Calculated properties

Crystal, Space group, Case, Method, Median speed (heat carriers along the worst direction) [km/s], Median lifetime (heat carriers along the worst direction) [ps]
La2Zr2O5Se2, I4/mmm, at 300 K, DFT (r2SCAN), 1.9, 30